Calculated properties

As₂In₃P (Pm), ordered, space group Pm, 50% unlike pairs / HISS (remark: doubtful: it includes the strain energy of another functional's geometry) / E − E(Pm order, 44% unlike pairs): 0.831 meV per atom